First-principles data

At the r2SCAN level, Ag2P (Fm-3m, #225) shows a cell volume per atom of 19 A^3/atom.